Simulation summary

Calculations on SrY3Co (space group Pm-3m) with r²SCAN yield an unscreened Drude plasma frequency ħω_p of 2.16 eV, an energy of the lowest plasmon mode of 10.66 eV, a LSPR quality factor −ε′/ε″ (λ = 633 nm) of 0.23, a solar absorptance of an opaque sample of 44 %, a visible light transmittance of a 10 nm film of 30 % and an average interband ε₂ between 800 and 2500 nm of 27.

Calculations on InGa2Ge2 (space group I4/mmm) with r²SCAN yield an unscreened Drude plasma frequency ħω_p of 5.98 eV, an unscreened plasma energy (minimum over polarisation directions) of 4.50 eV, an energy of the lowest plasmon mode of 13.76 eV, a LSPR quality factor −ε′/ε″ (λ = 633 nm) of 0.16, a solar absorptance of an opaque sample of 30 % and a visible light transmittance of a 10 nm film of 9 %.

With r²SCAN, we obtain for Sr2LaZn3 (space group Cmmm) an unscreened Drude plasma frequency ħω_p of 3.21 eV, an unscreened plasma energy (minimum over polarisation directions) of 2.22 eV, an energy of the lowest plasmon mode of 11.24 eV, a LSPR quality factor −ε′/ε″ (λ = 633 nm) of 0.44, a solar absorptance of an opaque sample of 36 % and a visible light transmittance of a 10 nm film of 31 %.

With r²SCAN, we obtain for Zr4GeC2Bi (space group P-6m2) an unscreened Drude plasma frequency ħω_p of 5.05 eV, an unscreened plasma energy (minimum over polarisation directions) of 2.69 eV, an energy of the lowest plasmon mode of 18.28 eV, a solar absorptance of an opaque sample of 42 %, a visible light transmittance of a 10 nm film of 27 % and a width of the energy range where the principal components of Re ε differ in sign of 0.00 eV.

Calculations on TbNiAl4 (space group Cmcm) with r²SCAN yield an unscreened Drude plasma frequency ħω_p of 4.33 eV, an unscreened plasma energy (minimum over polarisation directions) of 2.98 eV, an energy of the lowest plasmon mode of 15.76 eV, a solar absorptance of an opaque sample of 39 %, a visible light transmittance of a 10 nm film of 18 % and a width of the energy range where the principal components of Re ε differ in sign of 0.00 eV.

With r²SCAN, we obtain for Cu5AuGa2 (space group I4/mmm) an unscreened Drude plasma frequency ħω_p of 8.25 eV, an unscreened plasma energy (minimum over polarisation directions) of 7.96 eV, an energy of the lowest plasmon mode of 14.85 eV, a LSPR quality factor −ε′/ε″ (λ = 633 nm) of 0.85, a solar absorptance of an opaque sample of 23 % and a visible light transmittance of a 10 nm film of 31 %.

With r²SCAN, we obtain for Mg2PdAg (space group Fm-3m) an unscreened Drude plasma frequency ħω_p of 8.31 eV, an energy of the lowest plasmon mode of 7.77 eV, a LSPR quality factor −ε′/ε″ (λ = 633 nm) of 4.3, a solar absorptance of an opaque sample of 17 %, a visible light transmittance of a 10 nm film of 54 % and an average interband ε₂ between 800 and 2500 nm of 13.

With r²SCAN, we obtain for Hf3CP2 (space group P-3m1) an unscreened Drude plasma frequency ħω_p of 5.11 eV, an unscreened plasma energy (minimum over polarisation directions) of 4.83 eV, an energy of the lowest plasmon mode of 19.93 eV, a solar absorptance of an opaque sample of 45 %, a visible light transmittance of a 10 nm film of 45 % and a width of the energy range where the principal components of Re ε differ in sign of 0.00 eV.

With r²SCAN, we obtain for Mg2IrP (space group Amm2) an unscreened Drude plasma frequency ħω_p of 4.82 eV, an unscreened plasma energy (minimum over polarisation directions) of 4.00 eV, an energy of the lowest plasmon mode of 18.28 eV, a LSPR quality factor −ε′/ε″ (λ = 633 nm) of 0.18, a solar absorptance of an opaque sample of 45 % and a visible light transmittance of a 10 nm film of 30 %.

With r²SCAN, we obtain for YTi2Ru3 (space group P4/mmm) an unscreened Drude plasma frequency ħω_p of 4.96 eV, an unscreened plasma energy (minimum over polarisation directions) of 4.63 eV, an energy of the lowest plasmon mode of 11.55 eV, a solar absorptance of an opaque sample of 43 %, a visible light transmittance of a 10 nm film of 15 % and a width of the energy range where the principal components of Re ε differ in sign of 0.00 eV.

With r²SCAN, we obtain for Nd3Ni6Ga2 (space group Im-3m) an unscreened Drude plasma frequency ħω_p of 2.02 eV, an energy of the lowest plasmon mode of 13.77 eV, a LSPR quality factor −ε′/ε″ (λ = 633 nm) of 0.56, a solar absorptance of an opaque sample of 37 %, a visible light transmittance of a 10 nm film of 24 % and an average interband ε₂ between 800 and 2500 nm of 49.

With r²SCAN, we obtain for Rb4CePa3O12 (space group Im-3m) an unscreened Drude plasma frequency ħω_p of 2.00 eV, an energy of the lowest plasmon mode of 0.94 eV, an above-plasmon transparency window width of 0.60 eV, a solar absorptance of an opaque sample of 83 %, a visible light transmittance of a 10 nm film of 96 % and an average interband ε₂ between 800 and 2500 nm of 0.23.

Calculations on LaSbTe (space group P4/nmm) with r2SCAN+rVV10 yield an unscreened Drude plasma frequency ħω_p of 4.25 eV, an unscreened plasma energy (minimum over polarisation directions) of 1.39 eV, an energy of the lowest plasmon mode of 15.18 eV, a solar absorptance of an opaque sample of 52 %, a visible light transmittance of a 10 nm film of 58 % and a width of the energy range where the principal components of Re ε differ in sign of 0.67 eV.

With r²SCAN, we obtain for Gd2ThMg (space group P4/mmm) an unscreened Drude plasma frequency ħω_p of 3.06 eV, an energy of the lowest plasmon mode of 11.76 eV, a LSPR quality factor −ε′/ε″ (λ = 633 nm) of 0.30, a solar absorptance of an opaque sample of 34 %, a visible light transmittance of a 10 nm film of 20 % and an average interband ε₂ between 800 and 2500 nm of 57.

With r²SCAN, we obtain for ScTaRu2 (space group P4/mmm) an unscreened Drude plasma frequency ħω_p of 4.43 eV, an unscreened plasma energy (minimum over polarisation directions) of 4.30 eV, an energy of the lowest plasmon mode of 13.67 eV, a solar absorptance of an opaque sample of 46 %, a visible light transmittance of a 10 nm film of 15 % and a width of the energy range where the principal components of Re ε differ in sign of 0.00 eV.

With r²SCAN, we obtain for Cu4Au4Zn (space group I4/mmm) an unscreened Drude plasma frequency ħω_p of 7.53 eV, a LSPR quality factor −ε′/ε″ (λ = 633 nm) of 2.2, a solar absorptance of an opaque sample of 21 %, a visible light transmittance of a 10 nm film of 45 %, a width of the energy range where the principal components of Re ε differ in sign of 0.00 eV and an average interband ε₂ between 800 and 2500 nm of 33.

Calculations on Zn5In (space group C2/m) with r²SCAN yield an unscreened Drude plasma frequency ħω_p of 8.32 eV, an unscreened plasma energy (minimum over polarisation directions) of 7.30 eV, an energy of the lowest plasmon mode of 11.75 eV, a LSPR quality factor −ε′/ε″ (λ = 633 nm) of 0.68, a solar absorptance of an opaque sample of 20 % and a visible light transmittance of a 10 nm film of 11 %.

With r²SCAN, we obtain for Au5Zn2Al (space group Pbam) an unscreened Drude plasma frequency ħω_p of 7.64 eV, an unscreened plasma energy (minimum over polarisation directions) of 7.30 eV, a LSPR quality factor −ε′/ε″ (λ = 633 nm) of 0.95, a solar absorptance of an opaque sample of 22 %, a visible light transmittance of a 10 nm film of 24 % and a width of the energy range where the principal components of Re ε differ in sign of 0.00 eV.

With r²SCAN, we obtain for Nb3Ru5B2 (space group P4/mbm) an unscreened Drude plasma frequency ħω_p of 2.72 eV, an unscreened plasma energy (minimum over polarisation directions) of 1.24 eV, an interband absorption onset energy of 0.38 eV, a solar absorptance of an opaque sample of 43 %, a visible light transmittance of a 10 nm film of 11 % and a width of the energy range where the principal components of Re ε differ in sign of 0.30 eV.

Calculations on TaNb4W3 (space group Pmna) with r²SCAN yield an unscreened Drude plasma frequency ħω_p of 7.62 eV, an energy of the lowest plasmon mode of 10.49 eV, a LSPR quality factor −ε′/ε″ (λ = 633 nm) of 0.10, a solar absorptance of an opaque sample of 33 %, a visible light transmittance of a 10 nm film of 20 % and a width of the energy range where the principal components of Re ε differ in sign of 0.00 eV.

Calculations on Y4RuPt (space group C2/c) with r²SCAN yield an unscreened Drude plasma frequency ħω_p of 2.12 eV, an unscreened plasma energy (minimum over polarisation directions) of 1.62 eV, an energy of the lowest plasmon mode of 12.01 eV, a solar absorptance of an opaque sample of 46 %, a visible light transmittance of a 10 nm film of 30 % and a width of the energy range where the principal components of Re ε differ in sign of 0.00 eV.

With r²SCAN, we obtain for Ti3IrO (space group Cmcm) an unscreened Drude plasma frequency ħω_p of 3.24 eV, an unscreened plasma energy (minimum over polarisation directions) of 2.84 eV, an energy of the lowest plasmon mode of 14.59 eV, a solar absorptance of an opaque sample of 43 %, a visible light transmittance of a 10 nm film of 22 % and a width of the energy range where the principal components of Re ε differ in sign of 0.00 eV.

Calculations on YMgIn (space group P6_3/mmc) with r²SCAN yield an unscreened Drude plasma frequency ħω_p of 3.14 eV, an unscreened plasma energy (minimum over polarisation directions) of 2.43 eV, an energy of the lowest plasmon mode of 11.91 eV, a solar absorptance of an opaque sample of 47 %, a visible light transmittance of a 10 nm film of 35 % and a width of the energy range where the principal components of Re ε differ in sign of 0.00 eV.

Calculations on La2ReOs2B5 (space group C2) with r²SCAN yield an unscreened Drude plasma frequency ħω_p of 2.19 eV, an unscreened plasma energy (minimum over polarisation directions) of 1.63 eV, an energy of the lowest plasmon mode of 15.67 eV, a solar absorptance of an opaque sample of 52 %, a visible light transmittance of a 10 nm film of 25 % and a width of the energy range where the principal components of Re ε differ in sign of 0.00 eV.